amorphous Ga-Zn mixed oxide with a molar Ga-to-Zn ratio of 1:1, metal atom (of those within 4 Å) whose 1s level changes most at an O vacancy (charge +2)
functional: HSE06 ΔSCF on r2SCAN geometries
remark: not checked against measurements; a learned potential made the glass; without the cell's charged background, about 0.2 eV higher per unit of positive charge; most sites include a lasting rearrangement of the glass
core-level Zn 2p binding-energy shift (relative to its element's mean in the defect-free film, mean over 27 sites where that is Zn): 0.52 eV
core-level Zn 2p binding-energy shift (relative to its element's mean in the defect-free film, lowest of 27 sites where that is Zn): -0.62 eV
core-level Zn 2p binding-energy shift (relative to its element's mean in the defect-free film, highest of 27 sites where that is Zn): 1.42 eV
core-level Zn 2p binding-energy shift (relative to its element's mean in the defect-free film, mean over the 7 sites where it's bonded to 3 O): 0.92 eV
core-level Zn 2p binding-energy shift (relative to its element's mean in the defect-free film, mean over the 20 sites where it's bonded to 4 O): 0.39 eV